Crystal, System, Method, Remark, Si 2p XPS peak shift toward higher binding energy relative to the mean line inside defect-free 4H-SiC [eV]
nitrided SiO2 on the polar faces of 4H-SiC, Si atom (bonded to 3 O at 1.65 to 1.69 Å and 1 Si at 2.56 Å; 1.4 Å from the defect's centre; 5.6 Å into the amorphous SiO2 from the interface at the Si face (0001) of 4H-SiC) at an O vacancy (charge 0; 5.4 Å into the amorphous SiO2 from the interface at the C face (000-1) of 4H-SiC) in a stack, r2SCAN ΔSCF on HSE06 geometries, atoms' shifts narrowly missed their lab check; one small model of the interface; the frozen core made Si's shifts 12% too large in test molecules; includes this model's interface dipole, 2.52